First-principles data

Within r2SCAN, CaCu6As2 [No. 123] (+3.38% shear strain between [110] and [001]) is found to have a density of states within about 0.2 eV of the Fermi energy of 0.296 states/eV per atom.
Within r2SCAN, Pt3Au [No. 65] is found to have a density of states within about 0.2 eV of the Fermi energy of 1.122 states/eV per atom and a ⟨vF⟩ of 4.053 10⁵ m/s.
Within r2SCAN+D3(BJ), NbSn2Se2S4 [No. 12] (-1.5% biaxial strain in the (001) plane) is found to have a density of states within about 0.2 eV of the Fermi energy of 0.216 states/eV per atom, a strain energy Es of 3.103 meV atom⁻¹ and a mean in-plane stress σ∥ (positive = tensile) of -1.502 GPa.
Within PBEsol, Ta7Ni [No. 200] is found to have a density of states within about 0.2 eV of the Fermi energy of 1.224 states/eV per atom, a Voigt–Reuss–Hill shear modulus of 77.82 GPa, a Young's modulus (Voigt–Reuss–Hill average) of 207.7 GPa, an elastic constant C11 of 338.9 GPa, an elastic constant C12 of 144.5 GPa and an elastic constant C44 of 67.04 GPa.
CrNi6As [P4/mmm] was studied in PBEsol, where its density of states within about 0.2 eV of the Fermi energy equals 1.054 states/eV per atom, its spin polarization near the Fermi level equals 43.01 % and its maximum site-projected spin moment equals 1.894 Bohr magnetons.
HfPdNi2Si4 [No. 6] (-1.2% uniaxial strain along [001]) was studied in r2SCAN (remark: doubtful: it relaxed to a cell whose proportions differ from the given one's by over 8%), where its density of states within about 0.2 eV of the Fermi energy equals 0.390 states/eV per atom, its strain energy Es equals 0.647 meV atom⁻¹ and its axial stress under uniaxial loading (tensile positive) equals -1.073 GPa.
Ni3InSn2 [No. 191] was studied in r2SCAN-L, where its density of states within about 0.2 eV of the Fermi energy equals 0.371 states/eV per atom.
MoIr3 [P63/mmc] (-1.5% biaxial strain in the (0001) plane, other dimensions held) was studied in WC (remark: doubtful: the average over energy may be far from the value at the Fermi level itself, and can even change the other way), where its density of states within about 0.2 eV of the Fermi energy equals 0.571 states/eV per atom.
Ba2Zn7Al [No. 115] was studied in PBEsol, where its density of states within about 0.2 eV of the Fermi energy equals 0.649 states/eV per atom.
Within BEEF-vdW, ordered Y2Si2.5Ge0.5 [No. 12] (-1% uniaxial strain along [001]) is found to have a density of states within about 0.2 eV of the Fermi energy of 0.275 states/eV per atom.
Within MS-PBEl, CsCl-type PdAl (-0.8% biaxial strain in the (001) plane) is found to have a density of states within about 0.2 eV of the Fermi energy of 0.311 states/eV per atom and a ⟨vF⟩ of 10.60 10⁵ m/s.
Nb3MoRu2 [No. 123] (-1% biaxial strain in the (001) plane) was studied in BEEF-vdW, where its density of states within about 0.2 eV of the Fermi energy equals 0.841 states/eV per atom, its strain energy Es equals 4.128 meV atom⁻¹ and its mean in-plane stress σ∥ (positive = tensile) equals -3.677 GPa.
ordered Zr0.75Ti0.25As [No. 156] (at 7.5 GPa) was studied in r2SCAN+SOC, where its density of states within about 0.2 eV of the Fermi energy equals 0.321 states/eV per atom.
Within LDA, Sc5Ag4Al [No. 123] (+1.5% biaxial strain in the (100) plane) is found to have a density of states within about 0.2 eV of the Fermi energy of 0.785 states/eV per atom, a strain energy Es of 1.977 meV atom⁻¹ and a mean in-plane stress σ∥ (positive = tensile) of 1.209 GPa.
Within rev-vdW-DF2, Hf2TaSe6 [No. 148] is found to have a density of states within about 0.2 eV of the Fermi energy of 0.399 states/eV per atom.
Nb2AlMo [Fm-3m] was studied in PBEsol, where its density of states within about 0.2 eV of the Fermi energy equals 1.070 states/eV per atom, its ⟨vF⟩ equals 3.085 10⁵ m/s, its elastic constant C11 equals 181.5 GPa, its elastic constant C12 equals 195.9 GPa and its elastic constant C44 equals 69.46 GPa.
Within BEEF-vdW, HfV5 [P2/m] (on the lattice of TiV5) is found to have a density of states within about 0.2 eV of the Fermi energy of 1.704 states/eV per atom.
Within HSE06, CaPd5 [No. 216] is found to have a density of states within about 0.2 eV of the Fermi energy of 0.533 states/eV per atom.
Within PBEsol, Ca3Ag4In2 [C2/m] (+1.2% uniaxial strain along [100]) is found to have a density of states within about 0.2 eV of the Fermi energy of 0.578 states/eV per atom, a strain energy Es of 0.457 meV atom⁻¹ and an axial stress under uniaxial loading (tensile positive) of 0.404 GPa.
Within PBEsol, Ru2Co3Pd2 [No. 12] (on the lattice of Fe2Co3Pd2) is found to have a density of states within about 0.2 eV of the Fermi energy of 1.275 states/eV per atom, a spin polarization near the Fermi level of -13.72 % and a maximum site-projected spin moment of 1.573 Bohr magnetons.
Within PBEsol, Ti3Ni2Al [No. 123] is found to have a density of states within about 0.2 eV of the Fermi energy of 1.114 states/eV per atom, a Voigt–Reuss–Hill shear modulus of 47.31 GPa, a Young's modulus (Voigt–Reuss–Hill average) of 127.9 GPa, an elastic constant C11 of 180.9 GPa, an elastic constant C12 of 115.5 GPa and an elastic constant C13 of 126.9 GPa.
Within PBEsol, TiPd2NiGe2 [P-4m2] is found to have a density of states within about 0.2 eV of the Fermi energy of 1.057 states/eV per atom.
Within r2SCAN, Zr8Cr [No. 139] is found to have a density of states within about 0.2 eV of the Fermi energy of 1.450 states/eV per atom.
Within HSE06, LuV2 [No. 191] is found to have a density of states within about 0.2 eV of the Fermi energy of 0.555 states/eV per atom and a ⟨vF⟩ of 4.566 10⁵ m/s.